First-principles data

Formula	Space group	Theory	Bader partial charge averaged over Cs sites [e]	Bader partial charge averaged over Ba sites [e]	Bader partial charge averaged over Br sites [e]
Cs5BaBr6	C2/m, monoclinic	r2SCAN+rVV10	0.77	1.47	-0.88